Compound, System, Method, Remark, Shortest edge of the pseudocubic cell [Å], Middle edge of the pseudocubic cell [Å], Longest edge of the pseudocubic cell [Å]
"Hf0.5Zr0.5O2 + 6.25 at.% Y (cation basis), orthorhombic Pbca, antipolar, with 1.56% of O sites empty to balance the dopant charge", "+2% biaxial strain relative to the polar phase's (001) plane, lowest-energy orientation for this phase, one Hf15Zr15Y2O63 SQS cell", r2SCAN, not checked against measurements, 4.969, 5.168, 5.384
tetragonal (P42/nmc) HfO2 with Al on 3.12% of the cation sites and Ta on 3.12% of the cation sites, "stress-free, one quasi-random Hf30AlTaO64 cell", r2SCAN, "not checked against measurements; the tetragonal cell is distorted, and is tetragonal only on average", 5.057, 5.087, 5.245
"ZrO2 + 6.25 at.% Al + 6.25 at.% Ta (cation basis), orthorhombic Pbca, antipolar", "fully relaxed, single Zr28Al2Ta2O64 SQS", LDA, not checked against measurements, 4.952, 5.003, 5.178
"Hf0.5Zr0.5O2 + 6.25 at.% Pb (cation basis), orthorhombic Pbca, antipolar, with 3.12% of O sites empty to balance the dopant charge", "fully relaxed, single Hf15Zr15Pb2O62 SQS", LDA, not checked against measurements, 4.952, 5.056, 5.220
"P42/nmc tetragonal HfO2, Y on 6.25% of cation sites, compensating O vacancies on 1.56% of O sites", "+2% biaxial strain relative to the polar phase's (001) plane, lowest-energy orientation for this phase, one Hf30Y2O63 SQS cell", r2SCAN, "not checked against measurements; the tetragonal cell is distorted, and is tetragonal only on average", 5.092, 5.147, 5.366
monoclinic (P21/c) Hf0.5Zr0.5O2 with Sr on 3.12% of the cation sites and compensating vacancies on 1.56% of the O sites, "clamped to the polar phase's (111) plane at +1% biaxial strain, in its own lowest orientation, one quasi-random Zr16Hf15SrO63 cell", PBEsol, not checked against measurements, 4.934, 5.098, 5.304
non-polar orthorhombic (Pbcn) Hf0.5Zr0.5O2 with Gd on 6.25% of the cation sites and Ta on 6.25% of the cation sites, "stress-free, one quasi-random Hf14Zr14Gd2Ta2O64 cell", r2SCAN, not checked against measurements, 4.970, 5.233, 5.739
antipolar Pbca-ZrO2 with 1.56% O-site vacancies that are not charge-compensated, "no external stress, supercell composition Zr32O63", PBEsol, not checked against measurements, 5.022, 5.062, 5.248